Task: estimate the RPBE result for the (021) surface of Ag3InSb2 (Cmcm) (remark: relaxed again to a volume 9% larger than its try's).
Answer: adsorption energy of H by RPBE 0.27 eV, adsorption energy of S by RPBE -0.28 eV and adsorption energy of H less that of S by RPBE 0.54 eV

Task: estimate the r2SCAN result for F_i in monoclinic Sc6CN2 (C2/m).
Answer: binding energy of one added F atom 5.67 eV, volume that one added F atom takes up -1.4 Å³ and change of the cell's net moment with one F atom added 0.00 μB

Task: estimate the r2SCANh result for tetragonal MnGaSi (I4/mmm).
Answer: net moment 0.0 μB/atom

Q: What does HSE06 give for La4FeSi5O18 (Pm)?
A: The theoretical band gap is 2.2 eV.

Q: What does r2SCAN give for the (010) surface of Cs2PdAs2 (Cmcm)?
A: The ionization energy is 1.8 eV.

Q: What does r2SCAN+rVV10 give for ZnSb2Te4 (R-3m)?
A: The density is 6.48 g/cm³, the energy above competing phases is 75 meV/atom and the cohesive energy is 2.64 eV/atom.

Task: estimate the r2SCAN+rVV10 result for monoclinic Sr4Zr4O11 (Pm).
Answer: volume 15 Å³/atom

Task: estimate the r2SCAN+rVV10 result for rhombohedral Bi2Se3 (R-3m).
Answer: step in the vacuum level across a free layer 0.00 eV

Task: estimate the r2SCAN result for N_i in tetragonal Ti8GaC4 (I4/m).
Answer: binding energy of one added N atom 3.21 eV, volume that one added N atom takes up 1.5 Å³ and change of the cell's net moment with one N atom added 0.00 μB

Task: estimate the learned potential, on a structure that it relaxed and DFT didn't result for the (100) surface of spinel Ni2CoO4 (Fd-3m) (slab: large).
Answer: adsorption energy of H by a learned potential, on a structure that it relaxed and DFT didn't -1.52 eV, adsorption energy of S by a learned potential, on a structure that it relaxed and DFT didn't -0.14 eV and adsorption energy of H less that of S by a learned potential, on a structure that it relaxed and DFT didn't -1.38 eV

Task: estimate the r2SCANh result for tetragonal Ca2CdN2 (I4/mmm).
Answer: theoretical least direct gap 1.70 eV, theoretical band gap with spin-orbit coupling 0.87 eV, density 4.29 g/cm³ and energy above competing phases 14 meV/atom

Task: estimate the r2SCAN result for rhombohedral Sr3Ir2O9 (R-3c).
Answer: energy of formation -1.9 eV/atom

Task: estimate the r2SCAN result for tetragonal BaCa2Ti2O7(101) surface (I4/mmm).
Answer: surface energy 1.1 J/m2

Task: estimate the a search for surface states (r2SCAN) result for orthorhombic RuGa2 (Fddd) (remark: may differ on a face or cut of like energy).
Answer: theoretical part of the gap that surface states fill 0.27 eV

Q: What does r2SCAN give for orthorhombic Tb3B2N4 (Immm)?
A: The volume is 12 Å³/atom.

Task: estimate the r2SCAN result for tetragonal DyCo2Ge2 (I4/mmm) (remark: 4f moments left out).
Answer: net moment 0.0 μB/atom